Simulation summary

crystal; space group; theory; effective mass of electrons [m_e]
Rb2CaH4; I4/mmm; r2SCAN; 0.78
Mg2InPN4; Pmn2_1; r2SCAN; 0.30